Calculated properties

Compound, Symmetry, Case, Functional, Remark, Electron work function [eV]
(100) TiWO4 surface, "Pmn2_1, no. 31", 4.3 Å thick film, DFT-r2SCAN, -, 4.25
(110) InLuLi2 surface, "Fm-3m, no. 225", 4.8 Å thick film, DFT-PBE, doubtful, 3.03